Computed values

a-InGaZnO4 at a low density of 5.53 g/cm³, Ga atom (bonded to 4 O; 3.92 Å from the defect) at an O vacancy holding one H (charge -1; as H on metal; the missing O was bonded to 1 Ga and 3 Zn; nearest metals Zn at 2.0 Å, Ga at 2.2 Å, Zn at 2.5 Å, Zn at 2.5 Å and Zn at 2.7 Å); r2SCAN meta-GGA (remark: such values missed their lab check; a learned potential made the glass; it may ionize in a larger cell; metals trap two of the electrons, and in HSE06 such forms are almost never as stable as charge +1); nuclear quadrupole coupling constant C_Q of ⁷¹Ga -14.3 MHz; asymmetry ηQ of the quadrupole coupling tensor 0.61